PBEsol on HSE06 geometries gives Zn on Si's site next to interstitial Fe in diamond cubic Si (space group Fd-3m) (charge -1, spin 3/2, about C3v symmetry, nucleus: Fe with 1 Zn at 2.46 Å and 9 Si at 2.46 to 2.81 Å, part of the defect and with the most spin) (remark: transition-metal guests' couplings missed their lab check; the orbital term is left out, and may be large) a ⁵⁷Fe isotropic HFC constant of -9.89 MHz and an axial component T of the ⁵⁷Fe hyperfine tensor (A∥ = a_iso + 2T) of 2.51 MHz.